First-principles data

| crystal | space group | functional | result |
|---|---|---|---|
| Hf2NiGeSi | C2/m, monoclinic | HISS | density of electronic states g(E) within roughly 0.2 eV on either side of the Fermi level 0.364 states/eV per atom |
| Hf2SnS5Se | Cm, monoclinic | rev-vdW-DF2 | hole conductivity effective mass (directional harmonic mean) 0.574 m_e; mixing enthalpy with respect to Cm Hf3S5Se and Cm Sn3S5Se 20.53 meV per atom |